With r²SCAN+rVV10, we obtain for the band of the C-C stretch of CH3 bonded to C (mixed with the rock of CH3 bonded to C; the higher in wavenumber of 2 such; one mode per cell) at the reacting site after the step O-HfCl3* + iPrOH → O-HfCl2(OiPr)* + HCl (earlier: HfCl4 binds at O-H and loses Cl as HCl) on (101)-oriented alpha-cristobalite SiO2 with 4.9 Q3 Si-OH surface sites per nm² (1.6 nm² cell) (remark: not checked against measurements; the product may have lower forms) an infrared intensity (per cell, field normal to the surface) of 3.1 km/mol.